We ran r²SCAN on Y6Rh5Ir [Cmmm] and found that its reflectance (450 nm) is 32 %, its reflectance (550 nm) is 45 %, its reflectance (633 nm) is 57 % and its reflectance (650 nm) is 59 %.

When ZrAg4Zn5 [P4/mmm] is calculated with r²SCAN, the absorption of a small sphere in water (400 to 700 nm) is 22 μm²/μm³ and the absorption of a small sphere in water (700 to 1350 nm) is 2.1 μm²/μm³.

We ran r²SCAN on TaNiP [Pnma] and found that its bulk modulus is 248 GPa.

We ran r²SCAN on SrCa8Ir2 [C2/m] and found that its permittivity at 633 nm (ε1) is -4.8 and its permittivity at 633 nm (ε2) is 9.0.

When La2Rh5Zn2Bi [P4/mbm] is calculated with r²SCAN, the quadrupole coupling size (Zn) is 21.2 MHz, the highest NQR line (Zn) is 6.34 MHz, the field gradient Vzz (Bi) is 20.5 ×10²¹ V/m², the field gradient's asymmetry (Bi) is 0.00, the quadrupole coupling size (Bi) is 209 MHz and the highest NQR line (Bi) is 34.9 MHz.

When NaMn(CO3)2 [P-1] is calculated with r²SCAN+U, the net magnetic moment is 0.00 μB per atom.

When Li2PbUCl8 [P-1] is calculated with r²SCAN+U, the magnetisation is 0.067 T.

When K3Ce(PO4)2 [P21/m] is calculated with r²SCAN+U shifted to the HSE06 gap, the refractive index at long wavelengths is 1.60, the electronic permittivity is 2.55, the refractive index at 589 nm is 1.61, the birefringence at long wavelengths is 0.008, the birefringence at 589 nm is 0.008 and the Abbe number is 86.

When Ca4PS2Cl [I4/mmm] is calculated with r²SCAN, the mean electron effective mass is 0.44 electron masses.

We ran r²SCAN+U+rVV10 on CaFe2Cl8 [C2/c] and found that its electron density of states mass is 22 m_e, its effective density of conduction states at 300 K is 2.6e+21 per cm³, its distance to the next conduction band of its spin is 0.00 eV, its hole mass is 8.3 m_e, its hole density of states mass is 6.4 m_e and its effective density of valence states at 300 K is 4.1e+20 per cm³.

We ran r²SCAN+rVV10 on YAgP2S6 [P-31c] and found that its electron density of states mass is 5.0 m_e, its effective density of conduction states at 300 K is 2.8e+20 per cm³, its distance to the next conduction band is 0.00 eV, its hole mass is 2.7 m_e, its hole density of states mass is 6.9 m_e and its effective density of valence states at 300 K is 4.6e+20 per cm³.

When CaLa2BiO6 [R3] is calculated with r²SCAN shifted to the HSE06 gap, the refractive index at long wavelengths is 2.22, the electronic permittivity is 4.92, the refractive index at 589 nm is 2.27, the birefringence at long wavelengths is 0.070, the birefringence at 589 nm is 0.184 and the onset of direct absorption at 1 per μm is 1.30 eV.